Computed values

Calculations on gaseous TeO2Br2 (name: dibromodioxotellurium) with G0W0@ωB97X-D3(BJ)//ωB97X-D3(BJ) (remark: not checked against measurements) yield a binding energy of occupied level 2 counted down from the HOMO, degenerate levels counted once of 11.6 eV, a binding energy of occupied level 3 counted down from the HOMO, degenerate levels counted once of 11.8 eV, a binding energy of occupied level 4 counted down from the HOMO, degenerate levels counted once of 11.9 eV, a binding energy of occupied level 5 counted down from the HOMO, degenerate levels counted once of 12.1 eV, a binding energy of occupied level 6 counted down from the HOMO, degenerate levels counted once of 12.4 eV and a binding energy of occupied level 7 counted down from the HOMO, degenerate levels counted once of 12.7 eV.
With G0W0@ωB97X-D3(BJ)//ωB97X-D3(BJ), we obtain for gaseous AlF3(NCMe) (name: (acetonitrile)trifluoroaluminium) (remark: not checked against measurements) a binding energy of occupied level 2 counted down from the HOMO, degenerate levels counted once of 13.9 eV, a binding energy of occupied level 3 counted down from the HOMO, degenerate levels counted once of 14.3 eV, a binding energy of occupied level 4 counted down from the HOMO, degenerate levels counted once of 15.0 eV, a binding energy of occupied level 5 counted down from the HOMO, degenerate levels counted once of 15.3 eV, a binding energy of occupied level 6 counted down from the HOMO, degenerate levels counted once of 16.1 eV and a binding energy of occupied level 7 counted down from the HOMO, degenerate levels counted once of 17.9 eV.